First-principles data

Formula & Space group & Case & Functional & Result \\
\hline
Zr2Se3Te & C2/m & +1% uniaxial strain along [010] & rev-vdW-DF2 & density of states within about 0.4 eV of the Fermi energy 0.225 states/eV per atom; strain energy 0.527 meV per atom; uniaxial normal stress (compression negative) 0.757 GPa \\
trigonal TaNbHf$_2$Se$_6$Te$_2$ & P3m1, No. 156 & - & rVV10 & density of states within about 0.4 eV of the Fermi energy 0.413 states/eV per atom \\
V8CrW3 & C2/m & - & HSEsol & density of states within about 0.4 eV of the Fermi energy 0.880 states/eV per atom \\
tetragonal Fe$_3$Pt$_2$Pd & P4/mmm, No. 123 & uud spin arrangement & HSE06 & density of states within about 0.4 eV of the Fermi energy 0.337 states/eV per atom; spin polarisation near the Fermi level -4.85 %; maximum local spin moment 3.497 μB; energy difference E − E(ferromagnetic start) 157.8 meV per Fe atom \\
orthorhombic Au$_3$AgIn$_3$Bi$_2$ & C222$_1$, No. 20 & - & BLYP & density of states within about 0.4 eV of the Fermi energy 0.371 states/eV per atom \\
tetragonal La$_2$RhIn$_8$ & P4/mmm, No. 123 & - & PBEsol & density of states within about 0.4 eV of the Fermi energy 0.412 states/eV per atom \\
tetragonal CaFe$_2$B$_2$ & I4/mmm, No. 139 & - & PBEsol & density of states within about 0.4 eV of the Fermi energy 0.717 states/eV per atom; polycrystalline shear modulus in the Voigt-Reuss-Hill approximation 62.69 GPa; VRH Young's modulus 152.5 GPa; ω$_{max}$(Γ) of the simulation cell 655.3 cm^-1; maximum local spin moment 0.793 μB; magnetocrystalline anisotropy energy (positive for an easy axis) 0.006 meV per atom \\
PuAl3 & Pm-3m & +1.5% biaxial strain in the (001) plane & r²SCAN & density of states within about 0.4 eV of the Fermi energy 0.942 states/eV per atom; maximum local spin moment 5.152 μB; strain energy 1.134 meV per atom; mean in-plane stress (negative in compression) 2.031 GPa \\
hexagonal Mg2Ni & P6222 & +0.75% shear strain between [11-20] and [1-100] & r2SCAN+rVV10 & density of states within about 0.4 eV of the Fermi energy 0.476 states/eV per atom \\
orthorhombic MgFeO$_2$ & Pmmm, No. 47 & - & PBEsol & density of states within about 0.4 eV of the Fermi energy 0.715 states/eV per atom; maximum local spin moment 3.363 μB \\
orthorhombic Cu$_2$ZnSnS$_4$ & Ama2, No. 40 & - & MS-B86bl & density of states within about 0.4 eV of the Fermi energy 0.288 states/eV per atom \\
hexagonal HfNbCS & P6$_3$mc, No. 186 & - & LDA & density of states within about 0.4 eV of the Fermi energy 0.354 states/eV per atom \\
tetragonal SrCu$_4$Sn$_2$ & I4/mcm, No. 140 & (001) biaxial strain, ε = +1.2% & r²SCAN & density of states within about 0.4 eV of the Fermi energy 0.288 states/eV per atom; mean in-plane stress (negative in compression) 1.800 GPa \\
triclinic Sc$_2$Mo$_2$BC$_2$ & P1, No. 1 & - & r2SCAN+SOC & density of states within about 0.4 eV of the Fermi energy 0.449 states/eV per atom \\
orthorhombic MgCo$_2$AsP & Fmm2, No. 42 & I4mm ordered phase & TM & density of states within about 0.4 eV of the Fermi energy 0.622 states/eV per atom \\
monoclinic Cu$_4$In$_3$Bi & C2/m, No. 12 & - & r2SCAN+SOC & density of states within about 0.4 eV of the Fermi energy 0.373 states/eV per atom \\